Formula & Symmetry & System & Theory & Result \\
\hline
Y$_{2}$MgCu$_{2}$ & Cmmm, #65 & - & r²SCAN & yttrium 4d density of states at the Fermi energy per eV per yttrium atom 1.17; copper 3d density of states at the Fermi energy per eV per copper atom 0.059 \\
CaPdGaGe2 & I4mm & - & r²SCAN & bulk modulus K 81 GPa \\
Sc$_{4}$Pd$_{3}$Pt & R$\bar{3}$m, #166 & - & r²SCAN & average QTAIM atomic volume of Sc 10.7 Å^3; average QTAIM atomic volume of Pd 24.1 Å^3; average QTAIM atomic volume of Pt 27.4 Å^3 \\
Tl$_{2}$CeO$_{2}$F$_{2}$ & I4/mmm, #139 & - & r²SCAN & E(VB) − E(VB−1) 0.00 eV \\
Cs$_{3}$In$_{2}$Br$_{9}$ & P6$_{3}$/mmc, #194 & - & r2SCAN+rVV10 & shear modulus 8.1 GPa; Young's modulus 20.6 GPa; Poisson ratio (ν) 0.28; crystal density 4.60 g/cm3; B 15.4 GPa; universal anisotropic index 0.46 \\
K$_{3}$YPu$_{2}$Te$_{6}$ & C2/m, #12 & - & r2SCAN+rVV10 & 3p-projected electron count per K site in the occupied bands 6.0; DOS-weighted average of E − E$_{VBM}$ over occupied K 3p states -13.88 eV; 4d-projected electron count per Y site in the occupied bands 1.8; 6d-projected electron count per Pu site in the occupied bands 2.1; 5f-projected electron count per Pu site in the occupied bands 5.3; DOS-weighted average of E − E$_{VBM}$ over occupied Pu 5f states -0.60 eV \\
K$_{4}$ZnO$_{3}$ & P$\bar{1}$, #2 & - & r2SCAN shifted to the HSE06 gap & real part of the refractive index at 589 nm with the electric field 43° off the b axis 1.71; index of refraction at 31° to the a-axis for a wavelength of 589 nm 1.76; n at 589 nm along the indicatrix axis 36° from the crystallographic c axis 1.77 \\
Ti$_{6}$RhIr & Cmmm, #65 & - & r²SCAN & shear modulus 70.7 GPa; Young's modulus 185 GPa; Poisson ratio (ν) 0.31; crystal density 7.71 g/cm3; B 158 GPa; universal anisotropic index 0.03 \\
SmYBr$_{3}$ & C2/m, #12 & - & r2SCAN+rVV10 & cell volume per atom 30.2 A^3/atom \\
AuScSnTe$_{3}$ & P2$_{1}$/m, #11 & - & r2SCAN+rVV10 & 5d-projected electron count per Au site in the occupied bands 9.7; DOS-weighted average of E − E$_{VBM}$ over occupied Au 5d states -4.56 eV; 3d-projected electron count per Sc site in the occupied bands 1.8; DOS-weighted average of E − E$_{VBM}$ over occupied Sc 3d states -2.53 eV; 5s-projected electron count per Sn site in the occupied bands 1.9; DOS-weighted average of E − E$_{VBM}$ over occupied Sn 5s states -6.38 eV \\
Y$_{2}$Ag$_{3}$SbSe$_{6}$ & C2/m, #12 & - & r²SCAN & shear modulus 18.5 GPa; Young's modulus 50.5 GPa; Poisson ratio (ν) 0.36; crystal density 6.31 g/cm3; B 60.4 GPa; universal anisotropic index 1.3 \\
NbPd$_{4}$Pt$_{2}$ & P1, #1 & - & r²SCAN & niobium 4d density of states at the Fermi energy per eV per niobium atom 0.82; palladium 4d density of states at the Fermi energy per eV per palladium atom 0.39; platinum 5d density of states at the Fermi energy per eV per platinum atom 0.56 \\
DyMgAg & P$\bar{6}$2m, #189 & - & r²SCAN & interband contribution to ε$_{2}$ at 3 eV 7.8; interband contribution to ε$_{2}$ at 5 eV 5.9 \\
RhPd2Sb4 & C2/m & - & r²SCAN & shortest Pd–Sb bond length 2.66 Å; shortest Rh–Sb bond length 2.66 Å \\
Cs$_{2}$RbSnF$_{6}$ & R$\bar{3}$m, #166 & 119Sn Mössbauer spectrum & r²SCAN & mean IS (vs. CaSnO$_{3}$ or SnO$_{2}$) 2.09 mm/s \\
NaMnFeS$_{3}$ & P2$_{1}$/m, #11 & - & r²SCAN & manganese 3d density of states at the Fermi energy per eV per manganese atom 0.37; iron 3d density of states at the Fermi energy per eV per iron atom 0.17; sulfur 3p density of states at the Fermi energy per eV per sulfur atom 0.20 \\